Simulation summary

compound; system; theory; remark; result
gaseous Hf(NMe2)4(AsH3); -; PBE0-D3(BJ); -; "shortest centre–ligand Hf–N bond length 2.026 Å; longest Hf-N bond length, centre to ligand 2.049 Å; d_Hf-As (central atom-ligand bond) 3.982 Å; IAO atomic charge at the Hf centre 1.37 e; QTAIM atomic charge q(Hf) at the central atom 2.45 e"
wet-etch step in which aqueous H2F3⁻ breaks the Si-O bond of the SiO2 cluster model Si(OH)2F-OSiH3; plus 3 explicit H2O, etchant conc. 1 M, proceeding associatively; ωB97M-V/SMD//B3LYP-D4; this method missed its lab check; "electronic complexation energy (reactant complex minus separated reactants) -52.6 kJ mol⁻¹; Eel(TS1, Si-F formation) − Eel(separated reactants) -45.5 kJ mol⁻¹; electronic energy of INT (adduct) relative to infinitely separated reactants -72.1 kJ mol⁻¹; electronic energy change from the separated reactants to the second transition state, in which the Si–O bond is cleaved and 2 H transfers take place -40.3 kJ mol⁻¹; electronic energy of the exit-channel complex relative to the separated-reactant asymptote -64.8 kJ mol⁻¹"